Calculated properties

Q: What does r2SCAN+rVV10 give for the reaction Si3H8(g) → Si2H5* + SiH3* (dissociative adsorption) at neighbouring atoms of two dimers in one row (bare Si and bare Si) on otherwise H-covered Si(001)-2×1 (2.36 nm² cell)?
A: The Si-Si distance at the transition state (a bond that the reaction forms, shorter of two) is 2.89 Å, the Si-Si distance at the transition state (a bond that the reaction forms, longer of two) is 3.06 Å, the Si-Si distance at the transition state (a bond that the reaction breaks) is 2.36 Å and the lower bound on the transition state's imaginary frequency is 163 cm-1.

Task: estimate the PBE0-D3(BJ)//ωB97X-D3(BJ) result for SbF2⁻ formation by electron attachment to gas-phase SbOF2 with loss of a neutral oxygen atom (remark: not checked against measurements).
Answer: thermochemical threshold energy at 0 K 1.81 eV

Task: estimate the r2SCAN-D4//ωB97X-D3(BJ) result for the gas-phase ion-pair dissociation e⁻ + NiHBr → NiH⁺ + Br⁻ + e⁻ (remark: not checked against measurements).
Answer: thermochemical threshold energy at 0 K 8.39 eV

Q: What does harmonic transition-state theory on r2SCAN+rVV10//rev-vdW-DF2 give for the reaction CH3N* → CH3* + N* on Al/Ir-terminated IrAl(110) (remark: the same calculation in rev-vdW-DF2 missed its lab check on barriers)?
A: The log10 of the forward rate constant in s⁻¹ (200 °C) is -6.8, the log10 of the forward rate constant in s⁻¹ (300 °C) is -3.3, the log10 of the forward rate constant in s⁻¹ (400 °C) is -0.8 and the log10 of the backward rate constant in s⁻¹ (300 °C, per site at unit coverages) is -0.2.